Computed values

Calculations on CMoW (space group Pmn2$_{1}$, #31) with DFT (r2SCAN) yield a ΔE$_{f}$ of -0.07 eV per atom.